First-principles data

Task: estimate the RPBE//rev-vdW-DF2 result for the reaction MoOCl3* + B* → MoOCl2* + BCl* on the Mo(110) surface (remark: this method puts whole depositions too far uphill).
Answer: reaction energy (each species adsorbed separately) -0.13 eV

Task: estimate the rev-vdW-DF2 result for the reaction CO* → C* + O* on Rh(111) precovered with 4.0 CHC per nm² (lateral cell area: 1.01 nm²) (remark: not checked against measurements; the surface itself rearranges; the layer rearranges into a lower form than its reference).
Answer: reaction energy (each species adsorbed separately) 1.76 eV

Q: What does RPBE//rev-vdW-DF2 give for the decomposition of chemisorbed or physisorbed CH4 to surface-bound CH3 and H on Al/Sc-terminated Al3Sc(111) (remark: not checked against measurements)?
A: The reaction energy (each species adsorbed separately) is 0.32 eV.

Q: What does rev-vdW-DF2 give for the decomposition of surface-bound CH3CH(CH3)CH(CH3)CH3 to surface-bound CH3CH(CH3)C(CH3)CH3 and hydrogen adatom on Ru(10-15) (remark: not checked against measurements)?
A: The reaction energy (each species adsorbed separately) is -0.29 eV.